Simulation summary

Ca1 La3 in Pm-3m
functional: PET-OMAD-S (machine-learned potential)
Voigt–Reuss–Hill shear modulus: 8.18 GPa
VRH Young's modulus: 21.89 GPa
largest normal-mode wavenumber at the simulation cell's Brillouin-zone center: 148.3 cm^-1
ΔH<sub>mix</sub> from the Fm-3m end members Ca and La: 63.66 meV/atom
Poisson's ratio (Hill): 0.338
longitudinal wave velocity of the polycrystalline aggregate: 2.510 km s⁻¹